1. solid Cu(C7H11N2)(C6H12) (C7H11N2 has SMILES CC([NH-])=CC1=NCCC1, C6H12 has SMILES C=CC(C)(C)C), molecules packed in space group P212121, Z(primitive) = 4: PBE0-D4//rev-vdW-DF2 (remark: the same calculation in rev-vdW-DF2 missed its lab check on differences between like compounds; melting and decomposition are ignored; this method overstates metal-organics' vapor pressures, on average over tenfold) log10(p_vap/Pa) at 25 °C -0.2, log10(p_vap/Pa) at 75 °C 2.2, log10(p_vap/Pa) at 125 °C 4.0, log10(p_vap/Pa) at 175 °C 5.4, equilibrium sublimation temperature at p = 1 Torr 346 K